crystal; symmetry; system; functional; remark; result
barium indium germanide Ba3In2Ge2; Immm; (100) face, film 11.2 angstroms in thickness; DFT-r2SCAN; -; "mean nearest-neighbor separation 3.082 Å; geometric slab thickness excluding atomic radii 9.549 Å; shortest interatomic contact 2.590 Å"
LaCe2Sn3Bi6 intermetallic; C2/m; -; PET-OMat-S (machine-learned potential); -; compression modulus 53 GPa
IrNi intermetallic; I41/amd; (001) face, film 5.6 angstroms in thickness; DFT (LDA); -; work function 5.3 eV
stibnite diantimony trisulfide; Pnma; Hg dopant on a Sb site (3-fold site), 1 in every 16 substituted; TASK; doubtful: the moment doesn't fit the electron count, so bands are partly filled on this k-mesh; "total magnetization of the cell 0.827 μB; maximum local spin moment 0.097 μB"